CaMg3SnN4 in Cm; r2SCAN; average of the 2 shortest interatomic distances from the Ca site 2.508 angstrom